DFT results

perovskite-structured GdScO3, (001)-oriented film under -2% biaxial strain, space group P21/m by PBEsol (remark: not checked against measurements) => lowest Γ-point optical phonon frequency (20-atom cell, no LO-TO splitting) 76 1/cm, frequency of the highest zone-center optical mode (20 atoms per cell, no LO/TO splitting) 683 1/cm
a free-standing (110) film of 3 cation layers cut from rock salt (Fm-3m) MgO, bare by r²SCAN+rVV10 (remark: not checked against measurements; the k-mesh can miss a band edge) => average bulk-based EA of the two surfaces -0.84 eV
Nb (Im-3m), free-standing wire, 1.24 nm across and running along [111],, 19 atoms per period by PBEsol on rescaled r²SCAN geometries (remark: not checked against measurements) => per-atom excess energy E_exc vs. bulk (0 K) 0.875 eV/atom, excess energy normalized by the nominal surface area at 0 K 2.43 J/m2
non-crystalline In–Ga–Zn oxide with [In]:[Ga]:[Zn] = 5:1:6, metal with a share of the trapped electrons at an O vacancy holding one H (charge -1; with two electrons trapped on metals) by LAK ΔSCF on r²SCAN geometries (remark: not checked against measurements; a learned potential made the glass; without the cell's charged background, about 0.2 eV higher per unit of positive charge; most sites may ionize in a larger cell; most sites are probably less stable than at charge +1) => Zn 2p BE shift vs. the defect-free film's Zn mean (average of 5 Zn sites) -0.32 eV, Zn 2p binding energy minus its mean value in the defect-free film (minimum over 5 Zn sites) -0.61 eV, highest Zn 2p core-level shift among 5 Zn sites, relative to the mean Zn 2p binding energy of the defect-free film -0.08 eV
gas-phase reaction BiH2(vinyl) → BiH3 + C2H2 by transition-state theory on CCSD(T)//ωB97M-V (remark: not checked against measurements; a lower saddle may have been missed) => lg(k∞/s⁻¹) at T = 200 °C -16.9, lg(k∞/s⁻¹) at T = 300 °C -11.5, lg(k∞/s⁻¹) at T = 400 °C -7.7
polar o-ZrO2 with 3.12% of the cations replaced by Ca and 1.56% of the O sites left vacant as compensation, (111) film with εxx = εyy = +2% in the film plane, one Zr31CaO63 SQS supercell, all polar units switched together via the tetragonal phase by r2SCAN (remark: the same calculation in r2SCAN+rVV10 missed its lab check; real films switch at far lower fields) => intrinsic switching field from the maximum slope of the energy path, forward 5.4 MV/cm, Ec,int from the path's maximum slope, backward direction 3.2 MV/cm
anatase TiO2 with 1 Zr for Ti in 8 formula units, (001) film at +2% biaxial strain, space group P2 by r²SCAN+rVV10 (remark: not checked against measurements) => average Ti bond length 1.958 Å, min. Ti bond length 1.870 Å, effective co-ordination number of titanium 5.9, maximum deviation of titanium from its ideal crystallographic position 0.15 Å, average Zr bond length 2.074 Å, min. Zr bond length 2.058 Å
NaAg2 (Fd-3m), crystal structure from r2SCAN by LAK => ballistic-limit conductance per cross-sectional area, current crossing the (001) plane 0.574 ×10¹⁵ S/m², ballistic-limit conductance per cross-sectional area, current crossing the (110) plane 0.563 ×10¹⁵ S/m², ballistic-limit conductance per cross-sectional area, current crossing the (111) plane 0.549 ×10¹⁵ S/m²
interstitial F in amorphous InGaZnO4 (cooled at 270 K/ps), charge -1, as a fluoride ion, with F bonded to Zn at 2.09 Å, In at 2.17 Å, In at 2.23 Å by r2SCAN (remark: a learned potential made the glass) => highest local vibrational mode frequency of the defect (harmonic, frozen host) 418 1/cm, Bader charge on that F atom -0.81 e
gas-phase reaction Hf(CH3)2Cp2 + cyclo[NHSiH2NHSiH2] → Hf(cyclo[NSiH2NHSiH2])(CH3)2Cp + CpH, second reactant: a molecular model of a silazane ring of two Si; surface modeled: silicon nitride by r²SCAN-D4//ωB97X-D3(BJ) (remark: not checked against measurements; a structure keeps a stray imaginary mode) => H(TS) − H(separated reactants) at 298 K on the singlet (S = 0) surface 106.2 kJ mol⁻¹
Cu (Fm-3m), Ti substituting for Cu at an extrinsic stacking fault (ESF) on (111) by r2SCAN => Q_Bader(Ti), site nearest the fault plane 1.39 e, nearest-neighbor distance of Ti on the site nearest the fault plane 2.564 Å, QTAIM charge of Ti at a site remote from the fault 1.38 e, Ti nearest-neighbour distance far from the fault plane 2.564 Å, relaxation volume at a bulk-like site far from the fault plane 5.2 Å3
Si(100)-(2×1):H,NH2 (one of each per dimer, NH2 at the same end of every dimer in a row), band of the bend of SiH bonded to three Si (8 modes per cell), A_cell = 1.2 nm² by rev-vdW-DF2 => intensity-weighted average harmonic wavenumber 588 1/cm
(101) surface of α-cristobalite SiO2 with a single-silanol density of 4.9 nm⁻², etch step (*O)2SiF2 + PF5(g) → (*O)SiF3 + *OPF4 (PF5 breaking the Si-O back bond; once the site has reacted with 1 HF), 1.63 nm² slab model by HSE06-D3(BJ)//r²SCAN+rVV10 with a ωB97M-V cluster correction (remark: not checked against measurements) => adsorption energy E_ads before reaction (negative = exothermic) -0.28 eV, reaction energy from separated reactants to product 0.37 eV
wurtzite GaN (P6_3mc), Rh_{i}, spin state with total moment 1 μB for defect charge 0 and 0 μB for defect charge -1, metastable form of the defect at charge 0 by DD-r²SCAN (remark: such values missed their lab check) => photon energy of vertical emission on electron capture at charge 0, if radiative 0.35 eV, vertical defect-to-conduction-band transition energy, initial charge -1 1.51 eV, Eem^vert (h⁺ capture, initial q = -1) 2.18 eV, vertical valence-band-to-defect transition energy, initial charge 0 3.34 eV
gaseous InMePh, name: methyl(phenyl)indium by binary-encounter-Bethe (BEB) theory on Hartree-Fock orbitals with an ωB97M-V threshold (remark: not checked against measurements) => total electron ionization (EI) cross-section maximum 19.9 Å², electron kinetic energy at the ionisation cross-section peak (E_peak) 72 eV
rock-salt ZrN (Fm-3m) by r2SCAN (remark: not checked against measurements) => Drude plasma frequency squared, (ħω_p,D)² 79.4 eV²